Simulation summary

- tetragonal Mo₅Ir₄Rh in P4/mmm, No. 123, (110) surface, thickness t = 5.8 Å: hybrid DFT (HSE06) WF 4.6 eV